Calculated properties

PBEsol on rescaled r2SCAN geometries gives nitrogen trapped by the titanium vacancy in orthorhombic TiSi$_{2}$ (Cmcm) (remark: not checked against measurements) a log10 of the vacancy concentration per host atom required to trap 50% of the N at 100 °C of -12.7, a log10 of the vacancy concentration per host atom required to trap 50% of the N at 400 °C of -7.4 and a log10 of the vacancy concentration per host atom required to trap 50% of the N at 800 °C of -4.9.